When the W–vacancy complex (W_Hf–V_Hf) in ZrHfO4 [Pc] (polar orthorhombic phase, Hf and Zr in alternate (001) planes, charge -1, spin 1/2, about C1 symmetry, nucleus: Zr with 7 O at 2.03 to 2.30 Å, 4.17 Å from the atom with the most spin) is calculated with PBEsol on HSE06 geometries (remark: this charge is never the stable one), the ⁹¹Zr quadrupole coupling constant C_Q is 23.1 MHz and the Voronoi atomic spin population ρ is 0.009 electrons.

When a Mn substitutional on Zr (Mn_Zr) in monoclinic ZrO2 (charge +1, spin 2, about C1 symmetry, nucleus: Zr with 7 O at 2.04 to 2.28 Å, 3.14 Å from the atom with the most spin) is calculated with DD-PBE0 on HSE06 geometries (remark: not checked against measurements), the ⁹¹Zr quadrupole coupling constant C_Q is -21.7 MHz.